{"formula": "GaInNi4Ti6", "sg": "I4/mmm, No. 139", "xc": "r2SCAN", "heat of formation [eV per atom]": -0.34}
{"formula": "RuNbP", "sg": "F-43m, No. 216", "xc": "LDA", "heat of formation [eV per atom]": -0.62}
{"formula": "HgCa2F6", "sg": "Immm, No. 71", "xc": "AM05", "remark": "doubtful: it includes the strain energy of another functional's geometry", "heat of formation [eV per atom]": -3.03}
{"formula": "MgTi2Zn", "sg": "P4mm", "xc": "HSE06", "heat of formation [eV per atom]": -0.05}
{"formula": "Zn3Ir6Mo2Cr", "sg": "Cmmm, No. 65", "xc": "SevenNet-l3i5 (machine-learned potential)", "heat of formation [eV per atom]": -0.31}
{"formula": "AlZnAsO", "sg": "Pca2_1, No. 29", "xc": "r²SCAN+rVV10", "heat of formation [eV per atom]": -1.14}
{"formula": "AgLu3O6", "sg": "P2/m, No. 10", "xc": "LDA", "remark": "doubtful: it includes the strain energy of another functional's geometry", "heat of formation [eV per atom]": -2.95}
{"formula": "SrCdSn2P4", "sg": "I-4", "xc": "WC", "remark": "doubtful: it includes the strain energy of another functional's geometry", "heat of formation [eV per atom]": -0.22}
{"formula": "MgCd7C4", "sg": "P-43m", "xc": "r2SCAN", "heat of formation [eV per atom]": 0.91}
{"formula": "Al4Au3Ag", "sg": "I4mm, No. 107", "xc": "PBEsol", "heat of formation [eV per atom]": -0.33}
{"formula": "NbTa2W3", "sg": "Amm2", "xc": "TM", "remark": "doubtful: it includes the strain energy of another functional's geometry", "heat of formation [eV per atom]": -0.06}
{"formula": "SnHgCl6", "sg": "R-3, No. 148", "xc": "TM", "heat of formation [eV per atom]": -0.91}